formula  symmetry  system  theory  remark  result
H-terminated Si(111) with 5.2 H per nm² replaced by Cl  -  one impact of a neutral 50 eV Ar atom, incident at 90° to the surface plane, undeflected path 1.16 Å from Cl and 1.16 Å from Si, respectively 2.0 Å above and 0.1 Å below the highest host atom, depth positive below that atom, target temperature 0 K  r2SCAN molecular dynamics  one trajectory, not a mean  E_kin,proj(t = 0.8 fs) 50.01 eV; E_kin,proj(t = 5 fs) 49.94 eV; E_kin,proj(t = 9.2 fs) 49.15 eV; E_kin,proj(t = 13.5 fs) 44.87 eV; E_kin,proj(t = 18.1 fs) 34.65 eV; E_kin,proj(t = 19.1 fs) 32.79 eV
Si-Si cleavage reaction between F⁻(aq) and the Si(SiH3)(OH)2-SiH3 cluster model of silicon  -  A-type (associative) path, +1 explicit H2O, 1 M etchant  ωB97M-V/C-PCM//B3LYP-D4  this method missed its lab check; with so few waters the separated reactants lie too high, so the etchant seems too reactive  ΔGRC relative to isolated reactants (T = 25 °C) -17.4 kJ mol⁻¹; G_rel of the 1st TS (forming Si–F bond, 25 °C, zero at separated reactants) 1.0 kJ mol⁻¹; Gibbs free energy of the first intermediate (adduct) relative to the separated reactants at 25 °C -14.6 kJ mol⁻¹; Gibbs free energy of TS2 (Si–Si bond cleavage) relative to the separated reactants at 25 °C -13.1 kJ mol⁻¹; relative Gibbs energy ΔG of INT2 (bond cleaved, incoming group bound to the central atom, 25 °C, separated reactants as zero) -22.6 kJ mol⁻¹; Gibbs free energy of TS3 (H transfer) relative to the separated reactants at 25 °C -12.9 kJ mol⁻¹
BPSG (Si28B6P4O75 model, Si:B:P = 14:3:2)  -  reaction P-O + HBr → P-Br + H-O of one molecule with one P-O bond, for one 1.56 Å bond taken as typical, with O (linking 1 P and 1 Si at 138°) displaced from the attacked P (4-fold coordinated by O)  PBE0-D3(BJ) on r2SCAN+rVV10 geometries  not checked against measurements; the glass is a bond-switching model  pre-reaction complex (PRC) formation energy from the free gas molecule and the empty glass host -0.53 eV
polar orthorhombic Hf0.5Zr0.5O2 (space group Pca2_1) with 9.38% of the cations replaced by Y and 9.38% by V  -  fully relaxed, one Hf13Zr13Y3V3O64 special quasirandom structure (SQS), single-domain, x_1 along the long axis and x_3 along P, with P referenced to fluorite  r2SCAN+rVV10  not checked against measurements; the polar phase is strongly distorted; uncertain, as one strain is very soft; functionals disagree widely  d33 piezoelectric coefficient -15.4 pm/V
(111)-oriented germanium in which every top surface atom carries one H atom  -  etch step (*Ge)GeBr3 + HCl(g) → *GeH + GeBr3Cl(g) (HCl breaking the last Ge-Ge back bond), 1.25 nm² surface cell  transition-state theory on HSE06-D3(BJ)//r2SCAN+rVV10 with a ωB97M-V cluster correction  r2SCAN+rVV10 missed its lab check on barriers; a barrierless path may exist  common logarithm of the rate in s⁻¹ per empty site for crossing the barrier from the gas at 1 Torr and 25 °C -37.3; common logarithm of the rate in s⁻¹ per empty site for crossing the barrier from the gas at 1 Torr and 250 °C -20.0; common logarithm of the rate in s⁻¹ per empty site for crossing the barrier from the gas at 1 Torr and 600 °C -10.7; log10 k (k in s⁻¹, reaction from the adsorbed state, 25 °C) -32.0; log10 k (k in s⁻¹, reaction from the adsorbed state, 250 °C) -13.3
free-standing graphene with a single C vacancy whose 3 rim atoms are replaced by N  -  in a periodic sheet of 71 atoms  rev-vdW-DF2 on r2SCAN+rVV10 geometries  -  net spin magnetic moment μs 0.72 μ_B
substitutional Al on the W site in amorphous W2N  -  site average  PBEsol on r2SCAN geometries  not checked against measurements; a learned potential made the glass; sites were chosen for an easy hop of the host's atom  vacancy binding energy, Eb, with a neighbouring W vacancy (positive if attractive) -0.02 eV
the aqueous cleavage of the B-O bond of [BF3-OSiH3]⁻ (a cluster model of borosilicate glass) by water  -  3 further explicit waters, in pure water, direct path with no adduct  r2SCAN-D4/SMD//B3LYP-D4  this method missed its lab check; the change with temperature is unreliable  lg(k/s⁻¹) per bond from Eyring theory in pure H2O at 80 °C -9.9; lg(k/s⁻¹) per bond from Eyring theory in pure H2O at 160 °C -6.8
the reaction CH3CH2OH* → CH3CHOH* + H* on Rh(111) precovered with 1.3 hfac per nm²  -  1.57 nm² cell, hfac: hexafluoroacetylacetonate  rev-vdW-DF2  this method missed its lab check on clean surfaces' barriers; the clean surface's cell may differ in width  difference in gas-referenced transition-state energy between the covered and clean surfaces (covered − clean) -0.34 eV
HfZrO4  Pc  Sc on Hf's site next to W on Hf's site, polar orthorhombic phase, Hf and Zr in alternate (001) planes, charge 0, spin 1/2, about C1 symmetry, nucleus: Zr with 7 O at 2.03 to 2.27 Å, 3.41 Å from the atom with the most spin  DD-PBE0 on HSE06 geometries  -  Voronoi spin population of the atom 0.008 electrons
NiSi  Pnma  dissolved La, rich limits set by the pure elements or spontaneous vacancies, ignoring other compounds  RPBE on r2SCAN geometries  the same calculation in r2SCAN missed its lab check; may not be converged with the cell's size; this route is in doubt  equilibrium activation energy Q for diffusion via Si vacancies in the Ni-rich limit, measured from its lowest-energy site 0.22 eV; equilibrium activation energy for diffusion by the Si vacancy mechanism, relative to its most stable site (Si-rich limit) 1.15 eV
wurtzite GaN  P63mc  Ca on Ga's site next to P on N's site, net spin 1 μB at charge +2 and 0 μB at charge +1, in a metastable form at charge +2  DD-r2SCAN  it has rearranged away from the named sites; one charge is never the lowest (negative U)  ΔQ in the one-dimensional configuration coordinate diagram (+2/+1) 2.19 amu^½ Å; largest atomic displacement between the +2 and +1 charge states 0.18 angstrom
beta-Ga2O3  C2/m  P(i) defect, charge state +5, free-carrier scattering neglected, defect concentration 1 × 10²⁰ cm⁻³  PBEsol (partly with r2SCAN force constants) + T-matrix and Boltzmann transport  the same calculation in r2SCAN missed its lab check on dopants that give free carriers; the defect's scattering is probably a little low; the longest shear waves are probably too slow; rough, as a distortion around the defect is nearly unstable  mean phonon-defect scattering rate τ⁻¹ at a frequency of 1 THz 410 ns⁻¹
N-terminated ε-TaN(10-11) with Mg in place of one N atom 2.4 Å below the surface  -  Mg moves off-site on relaxation  r2SCAN+rVV10 on rescaled rev-vdW-DF2 geometries  the same calculation in rev-vdW-DF2 missed its lab check on pure metals; metastable, as the impurity lies over 1 eV lower away from the site  substitution energy of Mg for N, Mg from solid Mg, N returned to gaseous NH3 minus 3/2 H2 8.56 eV
cubic Ag  Fm-3m  C(i) migration, CH4 and H2 partial pressures of 1 bar each, dilute-solution approximation, compound formation neglected  RPBE + harmonic transition-state theory on rescaled r2SCAN geometries and vibrations  the same calculation in r2SCAN missed its lab check on diffusivities  base-10 logarithm of the permeability in atoms per meter per second at 100 °C -50.5; base-10 logarithm of the permeability in atoms per meter per second at 400 °C -15.0; base-10 logarithm of the permeability in atoms per meter per second at 800 °C 1.6
bixbyite In2O3  -  Zr(In)–O(i) pair, charge 0, spin 1/2, on the In site with 6 O at a mean 2.19 Å, about C1 symmetry, nucleus: O with 1 Zr at 2.08 Å, 1 O at 2.09 Å and 2 In at 2.09 to 2.19 Å, 2.09 Å from the atom with the most spin  DD-PBE0 on HSE06 geometries  this charge is never the stable one  ¹⁷O isotropic hyperfine coupling constant -75.8 MHz; electron–nuclear dipolar coupling constant T for ¹⁷O (A∥ = A_iso + 2T) -65.2 MHz; ¹⁷O nuclear quadrupole coupling e²Qq/h -3.91 MHz; Voronoi spin population of the atom 0.394 electrons